## a single Cu adatom on Cu(100) with a quarter monolayer of S
r2SCAN+rVV10 results
remark: not checked against measurements; the added element's arrangement is assumed
adatom migration barrier for hopping in the most favorable direction: 0.808 eV